* elementary step RhH(PF3)4* + * → RhH(PF3)3* + PF3* on Rh(111): optB88-vdW//rev-vdW-DF2 (remark: the same calculation in rev-vdW-DF2 missed its lab check; no saddle was found on the path) highest energy on the proposed pathway, relative to the vapor-phase reactant -1.31 eV
* MoOCl4(a) → MoCl4(a) + O(a) on the Mo(110) surface with a preadsorbed hydrogen density of 10.7 atoms/nm², 1.12 nm² surface supercell: r2SCAN+rVV10//rev-vdW-DF2 (remark: the same calculation in rev-vdW-DF2 missed its lab check on clean surfaces' barriers; the layer rearranges into a higher form than its reference, and a lower one may exist; no saddle, as the path falls straight to the products) highest energy on the proposed pathway, relative to the vapor-phase reactant -4.89 eV